Calculated properties

GaAs(100)-(2×2), ending in As dimers with one H each, surface As atom (bonded to H, As and 2 Ga; 0.4 Å below the surface's top heavy atom; one of 4 alike); HSE06 ΔSCF on r2SCAN+rVV10 geometries (remark: its lab check passed, but had no case like this; its calibration, in a metal, may not carry over); As 3d5/2 core-electron binding energy (CEBE) relative to vacuum after calibration to a single measured line: 46.35 eV